DFT results

| compound | symmetry | theory | remark | mixing energy relative to NaNbO₃ and NaTaO₃ in the R3c structure [meV/atom] |
|---|---|---|---|---|
| Na₂TaNbO₆ | R3, #146 | r²SCAN | doubtful: it includes the strain energy of another functional's geometry | 3.132 |